According to derived from G₀W₀@r2SCAN (with r2SCAN's spin-orbit coupling added), vacancy-ordered double perovskite cesium hexaiodotellurate has a calculated abs(E_g(G0W0+SOC) − 1.7 eV) of 0.32 eV.
According to derived from G₀W₀@r2SCAN (with r2SCAN's spin-orbit coupling added), RaHgTeS (Cmc21) has a calculated abs(E_g(G0W0+SOC) − 1.7 eV) of 0.06 eV.